compound  symmetry  theory  remark  net spin moment [μ_B/atom]
Sr2AlTaO6  R-3  GGA-PBE  -  0.00
testibiopalladite (PdSbTe)  -  r²SCAN+rVV10  -  0.00
CoMnI  F$\bar{4}$3m, No. 216  r²SCAN+rVV10  -  1.66
Ba5Re3O15Cl  P63cm  HSE06 hybrid DFT  -  0.00
Fr4Sb2S5  P1  r²SCAN+rVV10  -  0.00
NiCrVO$_7$  P1, No. 1  r²SCAN+U  the magnetic order is undecided  0.10
Li$_4$Zn$_3$Pb  I$\bar{4}$2d, No. 122  r2SCAN meta-GGA  -  0.00
Hg$_3$S$_2$F$_2$  I2$_1$3, No. 199  r²SCAN+rVV10  -  0.00
monoclinic Ga$_2$O$_3$  -  r²SCAN+rVV10  -  0.00
LaAc$_3$Fe$_4$O$_{12}$  R32, No. 155  r²SCAN+U  -  0.00
orthorhombic NaTaO$_3$  Pnma, No. 62  GGA-PBE  -  0.00
LiBe2FeO4  R-3m  r²SCAN+U  the magnetic order is undecided  0.62